Calculated properties

Cd2HgTe3 (space group Cmc21, No. 36) was studied in r2SCAN meta-GGA, where its computed smallest direct gap equals 0.638 eV. Within PET-OMat-S (machine-learned potential), Rb4KH5 (space group R-3m) (-3% biaxial strain in the (0001) plane, other dimensions held) is found to have an energy relative to the unstrained cell of 4.593 meV/atom and a mean in-plane stress, positive in tension of -0.982 GPa.